Crystal, Space group, Case, Functional, Remark, Result
Ba2AlTaO6, Fm-3m, -, LDA, -, hole eff. mass (directional harmonic avg.) 1.144 mₑ
TiTaNbRh, F-43m, -, HSE06, doubtful, Fermi velocity averaged over the Fermi surface 3.283 10⁵ m/s
CuHg2GaTe2S2, P1, -, GAM, doubtful: the gap is so narrow that the bands may be crossed or inverted, calculated band gap 0.10 eV
NiAs-type ScTe, P63/mmc, "+2% uniaxial strain along [1-100], other dimensions held", r2SCAN, -, min. optical phonon freq. at Γ (imag. as negative) 115.6 cm-1
Mg2AgAlSe4, I-42m, -, HISS, -, stiffness matrix element C13 47.02 GPa; stiffness matrix element C33 66.08 GPa; stiffness matrix element C44 26.62 GPa; Poisson's ratio (Voigt–Reuss–Hill average) 0.344; longitudinal sound velocity v_l (polycrystalline) 4.420 km/s; transverse acoustic velocity v_T in polycrystalline form 2.155 km/s
AgCd2GaTe4, Pmn21, -, r2SCAN, -, calculated density 5.745 g/cm3; average nearest-neighbor distance 2.704 Å; unit cell dimension a 9.086 Å; lattice parameter b 7.800 Å; lattice constant c 7.446 Å; mean bond length between the Te site and its 4 nearest neighbours 2.780 Å
CaAgSi3, I4mm, -, PET-MAD-S 1.6 (machine-learned potential), -, volume per atom 18.8 Å³ per atom
ZrNb4VN6, R3, -, r2SCAN, -, volume per atom 10.5 Å³ per atom
RbLi2CuSe2, I4mm, -, PBEsol, -, hole eff. mass (directional harmonic avg.) 0.949 mₑ; stiffness matrix element C11 43.29 GPa; stiffness matrix element C12 10.59 GPa; stiffness matrix element C13 21.56 GPa; stiffness matrix element C33 57.72 GPa
SrPbTi2SnO8, Cm, using the SrCaTi2SnO8 cell parameters, r2SCAN, -, min. optical phonon freq. at Γ (imag. as negative) 59.83 cm-1
Hg2Zn2STe3, Pm, -, r2SCAN, -, shortest bond length from S to its first coordination sphere 2.415 Å; first-shell S bond distance (max.) 2.603 Å
Ti3IrGa5, P-62m, using the Zr3IrGa5 cell parameters, HSE06, -, DOS near E_F (about ±0.2 eV) 0.436 states/eV per atom